DFT results

With r²SCAN+rVV10, we obtain for the (111) surface of BaSeS (Cc) an E_surf of 0.43 J m⁻².
Calculations on the (11-20) surface of Ga3 Hf3 Nb2 (P63/mcm, #193) with r2SCAN yield an E_surf of 2.43 J m⁻².
Calculations on the (10-11) surface of BaLaAu2Ge2 (P-3m1) with PBE yield an E_surf of 0.83 J m⁻².
With PBE, we obtain for the (0001) surface of As9 Cs2 Pa6 (P-31m, #162) an E_surf of 0.19 J m⁻².
Calculations on the (010) surface of Ge5 Rb1 Sr4 (Cmcm, #63) with PBE yield an E_surf of 0.06 J m⁻².
Calculations on the (101) surface of pentaniobium trisilicide (I4/mcm, #140) with PBE yield an E_surf of 2.52 J m⁻².
Calculations on the (010) surface of Ba1 Ir3 Pa2 (Cmcm, #63) with r2SCAN yield an E_surf of 0.19 J m⁻².
Calculations on the (001) surface of Cu1 H1 Ni1 (P4/mmm, #123) (no spin) with r²SCAN+rVV10 yield an E_surf of 1.79 J m⁻².
With r²SCAN+rVV10, we obtain for the (01-12) surface of Ga1 Ge1 H1 Sr1 (P3m1, #156) (remark: may be polar) an E_surf of 1.04 J m⁻².
Calculations on the (210) surface of As4 Ta5 (I4/m, #87) with r2SCAN yield an E_surf of 1.35 J m⁻².
With PBE, we obtain for the (0001) surface of KY2Ga6 (P6/mmm) (another cut) an E_surf of 0.41 J m⁻².
Calculations on the (311) surface of Ac1 Li1 Te2 (Fm-3m, #225) with r²SCAN+rVV10 (remark: perhaps lowered by a distortion) yield an E_surf of 0.36 J m⁻².
With r²SCAN+rVV10, we obtain for the (110) surface of Ir1 Sn1 Y2 (Fm-3m, #225) an E_surf of 0.85 J m⁻².
Calculations on the (210) surface of Li1 Pt1 (Pm-3m, #221) with r²SCAN+rVV10 yield an E_surf of 1.60 J m⁻².
Measurements on SiC (phase not stated) find a mean surface energy of 2.8 J/m² (ceramic). With r²SCAN+rVV10, we obtain for the (331) surface of β-carborundum (remark: may be polar) an E_surf of 3.96 J m⁻².
Calculations on the (001) surface of Ga4 Ir4 K1 La1 (P4/mmm, #123) with PBE yield an E_surf of 0.45 J m⁻².